We ran r²SCANh on Pb₂(SeO₃)(SeO₄) (space group No. 11) and found that its theoretical minimum direct band gap is 4.33 eV, its theoretical Eg^SOC is 4.01 eV, its mass per unit volume is 6.59 g/cm3 and its decomposition energy (negative if stable) is 26 meV per atom. When Pb2(SeO3)(SeO4) (orthorhombic) is measured, the band gap is 3.49 eV (single crystal) and the density is 6.454 g/cm³ (X-ray density). We ran r²SCAN+U fit to orders, Monte Carlo on lithium iron fluoride (Li₄Fe₃F₁₂) (space group No. 1) (transition: Curie) and found that its Curie temperature TC by total-energy mapping is 92 K. We ran PBE on iron vanadium molybdenum oxide (FeVMoO₇) (space group No. 10) and found that its magnetization M is 0.00 μB/atom. We ran HSE06 on orthorhombic CsSnBr₃ and found that its theoretical minimum direct band gap is 1.27 eV. When Mn₂SbBr (space group No. 164) is calculated with r²SCAN+U+rVV10, the magnetization M is 0.00 μB/atom. We ran r²SCAN on potassium manganese phosphide (K₂MnP) (space group No. 129) and found that its mass per unit volume is 1.78 g/cm3, its decomposition energy (negative if stable) is 40 meV per atom, its crystal binding energy relative to isolated atoms is 2.56 eV atom⁻¹ and its density of states at the Fermi level is 0.41 per eV per atom. We ran r²SCAN on molybdenum manganese silicide (MoMnSi) (space group No. 38) and found that its magnetization M is 0.00 μB/atom. When tavorite LiFe(SO₄)F (space group No. 2) is calculated with r²SCAN+U, the mass per unit volume is 3.23 g/cm3 and the decomposition energy (negative if stable) is 9 meV per atom. Experimentally, it has a density of 3.23 g/cm³ (triclinic).